At the HSE06-D3(BJ)//r²SCAN+rVV10 level, the reaction Ta-O-H* + AlMe3 → Ta-O-AlMe2* + CH4 (next cycle's ligand exchange; following O-H* + TaCl5 → O-TaCl4* + HCl and then O-TaCl4* + H2O → O-TaCl3(OH)* + HCl and then O-TaCl3(OH)* + H2O → O-TaCl2(OH)2* + HCl and then O-TaCl2(OH)2* + H2O → O-TaCl(OH)3* + HCl and then O-TaCl(OH)3* + H2O → O-Ta(OH)4* + HCl; the grafted Ta is bonded to one O and one OH of the surface) on SiO2(101) (α-cristobalite, 4.9 single silanols/nm²) (slab area 1.63 nm² per cell) (remark: not checked against measurements) shows an E_ads before reaction (negative = bound) of -1.49 eV, a reaction energy from separated reactants to separated products of -2.65 eV, an E(separated products) − E(separated reactants) at the best site found of -2.78 eV, a reaction energy from isolated reactants to adsorbed products (before desorption) of -2.74 eV and a ΔE for desorption of the volatile product of 0.10 eV.